DFT results

MACE-MPA-0 (machine-learned potential) run on ReCrO4 (Immm) finished: isotropic shear modulus μ (Hill approximation) = 87.20 GPa, polycrystalline Young's modulus (Hill) = 229.5 GPa
SevenNet-l3i5 (machine-learned potential) run on Zr2NbO6 (Immm) finished: isotropic shear modulus μ (Hill approximation) = 78.42 GPa, polycrystalline Young's modulus (Hill) = 214.2 GPa, Hill-averaged Poisson ratio = 0.365, isotropic aggregate V_P = 7.776 km/s, v_t (polycrystal) = 3.581 km/s, Θ_D (elastic) = 536.8 K
PET-OMat-S (machine-learned potential) run on Zr3Nb3SnSb (R3) finished: isotropic shear modulus μ (Hill approximation) = 26.88 GPa, polycrystalline Young's modulus (Hill) = 74.66 GPa, elastic modulus C11 = 152.1 GPa, elastic modulus C12 = 90.38 GPa, elastic modulus C13 = 100.1 GPa, elastic modulus C33 = 125.3 GPa
GFN1-xTB (tight binding) run on InGa5Al2P8 (Cm) finished: isotropic shear modulus μ (Hill approximation) = 37.41 GPa, polycrystalline Young's modulus (Hill) = 95.37 GPa